Formula, System, Functional, Remark, B 1s EB(defective) − EB(pristine) in the initial-state picture for an atom 3.7 Å from the defect centre [eV], B 1s EB(defective) − EB(pristine) in the initial-state picture for an atom 3.8 Å from the defect centre [eV], B 1s EB(defective) − EB(pristine) in the initial-state picture for an atom 3.9 Å from the defect centre [eV]
hexagonal BN, "N vacancy paired with a B vacancy, defect charge 0, lattice constants taken from experiment", DFT-r2SCAN, "such values missed their lab check, which had only other elements", -0.41, 0.55, 0.59